{"compound": "2×1-reconstructed silicon (100) surface with each dimer capped by one OH and one H, every OH at the same end along the row", "system": "reaction O-H* + SiH2Cl2 → O-SiH2Cl* + HCl (first ligand exchange), in-plane supercell area of 1.18 nm²", "method": "r2SCAN+rVV10", "ΔE_ZPE for the forward barrier from the adsorbed state [eV]": 0.00, "vibrational zero-point contribution to the saddle-point energy relative to the reactants at infinite separation [eV]": 0.04, "zero-point energy correction to the adsorption energy before reaction [eV]": 0.04, "ZPE(separated products) − ZPE(separated reactants) [eV]": -0.09}
{"compound": "(2×1) phase of Cl-covered Si(001)", "system": "reaction H2(g) + Cl* → H* + HCl(g) (exchange with a surface group; the two bonds swap partners) at a surface Ge atom next to Si, A = 2.36 nm² per surface cell", "method": "r2SCAN+rVV10", "remark": "other bonds change too", "zero-point correction to Ea from the adsorbed state [eV]": 0.05, "change in the transition-state energy on including ZPE, versus separated reactants [eV]": 0.09, "change in zero-point energy from the separated reactants to the separated products [eV]": 0.08}
{"compound": "α-cristobalite SiO2(101) terminated by 4.9 non-geminal single silanol groups per nm²", "system": "reaction O-SiH3* + NH3 → O-SiH2(NH2)* + H2 (co-reactant's ligand exchange; following O-H* + SiH3(NiPr2) → O-SiH3* + HNiPr2; the grafted Si is bonded to one O of the surface), A = 1.63 nm² per surface cell", "method": "r2SCAN+rVV10", "zero-point correction to Ea from the adsorbed state [eV]": -0.06, "change in the transition-state energy on including ZPE, versus separated reactants [eV]": 0.02, "zero-point energy correction to the adsorption energy before reaction [eV]": 0.09, "change in zero-point energy from the separated reactants to the separated products [eV]": -0.12}
{"compound": "Ge(110):H (1 H per top Ge)", "system": "etch step (*Ge)(*GeH)2GeH + HF(g) + H2O(g) → (*Ge)(*GeH)2GeF + H2(g) + H2O(g) (HF replacing H, with H2O as the proton's relay), simulation cell of 1.36 nm²", "method": "r2SCAN+rVV10", "ZPE(TS) − ZPE(adsorbed reactant) [eV]": -0.09, "transition-state ZPVE relative to that of the separated reactants [eV]": 0.04, "vibrational zero-point term in the energy of co-adsorption of both unreacted molecules [eV]": 0.14, "ZPE(separated products) − ZPE(separated reactants) [eV]": -0.13}
{"compound": "(0001) surface of β-Si3N4 covered by 6.0 NH2 and 6.0 NH per nm²", "system": "reaction N-H* + N-SiH2(NEt2)* → (N)2SiH2* + HNEt2 (later ligand exchange; following N-H* + SiH2(NEt2)2 → N-SiH2(NEt2)* + HNEt2; the grafted Si is bonded to one NH of the surface), A = 1.50 nm² per surface cell", "method": "r2SCAN+rVV10", "E_ZPE(TS) − E_ZPE(initial state) [eV]": 0.03, "zero-point vibrational contribution to the energy of reaction to the separated products [eV]": 0.01}
{"compound": "amorphous InGaZnO4 with 6.9 OH per nm²", "system": "reaction O-Ta(NMe2)4* + H2O → O-Ta(NMe2)3(OH)* + HNMe2 (co-reactant's ligand exchange; following O-H* + Ta(NMe2)5 → O-Ta(NMe2)4* + HNMe2; the grafted Ta is bonded to two O of the surface), 1.16 nm² cell", "method": "r2SCAN+rVV10", "remark": "one patch of a glass that a learned potential made", "zero-point correction to Ea from the adsorbed state [eV]": -0.08, "change in the transition-state energy on including ZPE, versus separated reactants [eV]": 0.04, "zero-point energy correction to the adsorption energy before reaction [eV]": 0.12, "change in zero-point energy from the separated reactants to the separated products [eV]": 0.06}
{"compound": "hydroxylated rutile SnO2(110), with 4.7 terminal OH and 4.7 bridging OH per nm²", "system": "reaction O-H* + GaMe3 → O-GaMe2* + CH4 (first ligand exchange), 1.29 nm² cell", "method": "r2SCAN+rVV10", "remark": "sensitive to the slab's thickness", "zero-point correction to Ea from the adsorbed state [eV]": -0.09, "change in the transition-state energy on including ZPE, versus separated reactants [eV]": -0.03, "zero-point energy correction to the adsorption energy before reaction [eV]": 0.06, "change in zero-point energy from the separated reactants to the separated products [eV]": 0.04}
{"compound": "clean β2(2×4)-reconstructed GaAs(001)", "system": "reaction Ga(C2H5)3(g) → Ga(C2H5)2* + C2H5* (dissociative adsorption) at the two atoms of one dimer (bare As and bare As), dimer in the top layer, surface cell of 2.55 nm²", "method": "r2SCAN+rVV10", "zero-point correction to Ea from the adsorbed state [eV]": -0.01, "change in the transition-state energy on including ZPE, versus separated reactants [eV]": -0.01, "zero-point energy correction to the adsorption energy before reaction [eV]": 0.01, "ZPE contribution to the overall reaction energy, from the separated reactants to the product [eV]": 0.05}